the reaction TiCl4* → TiCl3* + Cl* on Al-terminated Al3Ti(110) precovered with 5.7 C2H5 per nm², 1.4 nm² cell by r2SCAN+rVV10//rev-vdW-DF2 (remark: the same calculation in rev-vdW-DF2 missed its lab check on clean surfaces' barriers; the program warned about an electronic state; the layer rearranges into a higher form than its reference, and a lower one may exist; only an estimate, as no saddle converged; it binds differently on the clean surface) -> energy of the transition state less that on the clean surface, both relative to the gas 2.61 eV